Calculated properties

monoclinic GeSi$_{2}$N$_{4}$ (P2$_{1}$/m, No. 11), (010) surface plane, 4.4 Å slab by PBEsol => E$_{vac}$ − E$_{VBM}$ 5.98 eV
cubic Sn$_{4}$GeC$_{3}$ (P-43m, No. 215) by PBEsol => G$_{Hill}$ 54.77 GPa, Young's modulus (Voigt–Reuss–Hill average) 139.4 GPa, highest phonon frequency at q = 0 for the cell used in the calculation 520.9 1/cm, excess enthalpy over a mechanical mixture of F-43m SnC and F-43m SnGe 220.3 meV atom⁻¹